DD-PBE0 on HSE06 geometries run on hexagonal gallium nitride, pair made of substitutional In on the Ga site and substitutional Cd on the Ga site, charge +1, spin 1, about C1 symmetry, nucleus: Ga with 4 N at 1.93 to 1.94 Å, 3.89 Å from the atom with the most spin (remark: the sign means little, as η is near 1) finished: C_Q(⁶⁹Ga) = 6.30 MHz
PBEsol on HSE06 geometries run on beta-gallium oxide, pair made of a Ga vacancy and substitutional Be on the Ga site, charge -1, spin 1/2, on the Ga site with 4 O at a mean 1.84 Å and the Ga site with 6 O at a mean 2.00 Å, about C1 symmetry, nucleus: Ga with 5 O at 1.86 to 2.05 Å, 2.72 Å from the atom with the most spin (remark: this charge is never the stable one; the ground state is unsure) finished: C_Q(⁶⁹Ga) = 16.5 MHz, net spin within the atom's Voronoi cell = 0.003 electrons